Simulation summary

orthorhombic Zr3Pt4Si4 (space group Immm), neutral antisite Si on the Zr sublattice (Si_Zr) (13-fold site), pure-element reservoirs, 33-atom supercell by PET-MAD-S 1.6 (machine-learned potential) => ΔEf 3.90 eV